We ran r²SCAN+U on bismuth manganese palladium oxide (Bi2MnPdO6) (space group R3) and found that its maximum spin moment within an atomic sphere is 3.87 μB.